With ωB97M-V/C-PCM//B3LYP-D4, we obtain for the aqueous cleavage of the Si-O bond of Si((CH2)3NH2)(OH)2-OSiH3 (a cluster model of a low-k film or a silane's monolayer) by acid hydrolysis with H3O⁺ (3 further explicit waters, etchant at 1 mol/L, associative path) (remark: this method missed its lab check) a Gibbs energy change ΔG for forming the prereaction complex from the separated reactants at 25 °C of -42.2 kJ/mol, a ΔG(INT1, adduct) at 25 °C relative to separated reactants of 14.0 kJ/mol, a Gibbs energy ΔG of the 2nd intermediate (addition complex) relative to the infinitely separated reactants at 25 °C of 59.6 kJ/mol and a product-complex free energy at 25 °C, referenced to the free reactants of -21.1 kJ/mol.

Calculations on the reaction of HF$_{2}$⁻ with Si(OH)$_{3}$-SiH$_{2}$CH$_{3}$ in water breaking the Si-Si bond (cluster model of carbon-doped Si) (3 further explicit waters, etchant at 1 mol/L, associative path) with r2SCAN-D4/SMD//B3LYP-D4 (remark: this method missed its lab check) yield a Gibbs energy change ΔG for forming the prereaction complex from the separated reactants at 25 °C of 2.8 kJ/mol, a ΔG at 25 °C from the separated reactants to the first transition state (Si–F bond formation with hydrogen transfer) of 48.3 kJ/mol, a free energy of the adduct intermediate relative to the isolated reactants at 25 °C of 22.5 kJ/mol, a G(TS2) − G(separated reactants) for Si–Si cleavage with H transfer at 25 °C of 81.9 kJ/mol and a product-complex free energy at 25 °C, referenced to the free reactants of -112.4 kJ/mol.